{"compound": "NaAl2S3I", "space_group": "Cm", "method": "PBEsol", "remark": "doubtful", "hole mass (harmonic mean over directions) [m_e]": 0.725}
{"compound": "Mg4Hg4S7Se", "space_group": "P3m1", "method": "TASK", "hole mass (harmonic mean over directions) [m_e]": 0.487}
{"compound": "CsNa2P", "space_group": "R-3m", "method": "rMGGAC", "hole mass (harmonic mean over directions) [m_e]": 0.580}
{"compound": "SrGe5Te6", "space_group": "C2/m", "system": "in the unit cell of SrSn5Te6", "method": "r²SCAN", "remark": "doubtful", "hole mass (harmonic mean over directions) [m_e]": 0.403}
{"compound": "Cu2CdSiS2Te2", "space_group": "C2", "method": "LAK", "hole mass (harmonic mean over directions) [m_e]": 0.344}
{"compound": "MgZn2Cl6", "space_group": "C2/m", "system": "-1.5% biaxial strain in the (001) plane", "method": "rVV10", "remark": "doubtful", "hole mass (harmonic mean over directions) [m_e]": 1.465}
{"compound": "MgCdHg4S6", "space_group": "Cm", "system": "-1.6% strain applied along the [100] axis", "method": "r²SCAN", "hole mass (harmonic mean over directions) [m_e]": 0.283, "energy relative to the unstrained cell [meV/atom]": 0.958, "uniaxial stress, positive in tension [GPa]": -0.704}
{"compound": "In2Ga2STe3", "space_group": "P3m1", "method": "vdW-DF-cx", "hole mass (harmonic mean over directions) [m_e]": 0.133}
{"compound": "y-Y2Si2O7", "system": "under +4.5% shear between [001] and [010]", "method": "PBEsol", "hole mass (harmonic mean over directions) [m_e]": 4.369, "energy relative to the unstrained cell [meV/atom]": 6.369, "shear stress [GPa]": 3.536}
{"compound": "H8N2ClF", "space_group": "F-43m", "method": "PBEsol", "hole mass (harmonic mean over directions) [m_e]": 1.661}
{"compound": "BaTiPb2O6", "space_group": "P4mm", "method": "PBEsol", "hole mass (harmonic mean over directions) [m_e]": 1.616}
{"compound": "In2Ga2SSe3", "space_group": "Pm", "system": "-1.2% biaxial strain in the (001) plane", "method": "rev-vdW-DF2", "hole mass (harmonic mean over directions) [m_e]": 0.216, "energy relative to the unstrained cell [meV/atom]": 2.272, "mean in-plane stress, positive in tension [GPa]": -1.097}